* ordered Mg0.75Cd0.25Te (P-4m2): r2SCAN+rVV10 centroid of the Mg-projected phonon DOS 227 cm^-1, centroid of the Cd-projected phonon DOS 95 cm^-1, centroid of the Te-projected phonon DOS 97 cm^-1
* CsF3OV (Pbam): r2SCAN+U centroid of the Cs-projected phonon DOS 61 cm^-1, centroid of the V-projected phonon DOS 348 cm^-1, centroid of the O-projected phonon DOS 404 cm^-1, centroid of the F-projected phonon DOS 289 cm^-1